GGA-PBEsol run on RuCoAl2 (P21, No. 4), +1.5% (100) biaxial strain finished: computed bandgap = 0.00 eV
HSE06@PBE run on InGaSe2 (P63mc, No. 186) finished: computed bandgap = 1.06 eV
DFT-LDA run on Ni3B (trinickel boride) (Pnma, No. 62), pressure: 3 GPa finished: computed bandgap = 0.00 eV [experimental value: Ni3B (Pnma) at ambient pressure: band gap 0 eV (a metal, no gap)]
GGA-PBEsol run on LiScO2 (lithium scandate) (P41212, No. 92), cell parameters taken from LiAlO2 finished: computed bandgap = 4.40 eV